ordered HfAs$_{0.5}$P$_{0.5}$ (R3m) by MACE-MPA-0 (machine-learned potential) (remark: without LO-TO splitting) -> highest zone-center phonon 299 cm⁻¹
Mg3STe2 (P-3m1) by PET-OMAD-S+D3(BJ) (machine-learned potential) (remark: without LO-TO splitting) -> highest zone-center phonon 300 cm⁻¹
intermetallic Ca$_4$Zn (I4/mmm), same cell size and shape as Sr$_4$Zn by PET-OMAD-S (machine-learned potential) (remark: without LO-TO splitting) -> highest zone-center phonon 130 cm⁻¹
RbHS (rubidium hydrosulfide) (Cmcm), pressure: 3 GPa, input cell: Cmcm by r2SCAN+D3(BJ) (remark: without LO-TO splitting) -> highest zone-center phonon 2683 cm⁻¹
intermetallic HfMnRuRh (F$\bar{4}$3m) by DFT-r2SCAN (remark: without LO-TO splitting) -> highest zone-center phonon 209 cm⁻¹
La2ZrScGe2 (Immm) by DFT-HSE06 (remark: without LO-TO splitting) -> highest zone-center phonon 241 cm⁻¹
Cd4Hg3S6Se (R3m) by DFT-PBEsol (remark: without LO-TO splitting) -> highest zone-center phonon 291 cm⁻¹
intermetallic Ta$_2$Ru (I4/mmm) by PET-OMAD-S (machine-learned potential) (remark: without LO-TO splitting) -> highest zone-center phonon 193 cm⁻¹
Y$_2$C$_3$N$_6$ (C2/m) by DFT-r2SCAN (remark: without LO-TO splitting) -> highest zone-center phonon 2105 cm⁻¹
In3BO3 (P63/m) by DFT-PBEsol (remark: without LO-TO splitting) -> highest zone-center phonon 1213 cm⁻¹
Ge$_2$BiGaTe$_5$ (Cm), same cell size and shape as Ge$_2$BiSbTe$_5$ by DFT-r2SCAN (remark: without LO-TO splitting) -> highest zone-center phonon 190 cm⁻¹
Pb3SnSe4 (P4/mmm) by DFT-HSE06 (remark: without LO-TO splitting) -> highest zone-center phonon 143 cm⁻¹